Formula & Symmetry & System & Method & Electronic density of states near the Fermi level (within about 0.4 eV) [states/eV per atom] \\
\hline
Sn$_{2}$Cu$_{5}$Sc & P4/mmm & substitutional hafnium on the scandium site, site fraction 1/4 & GGA-PBEsol & 0.309 \\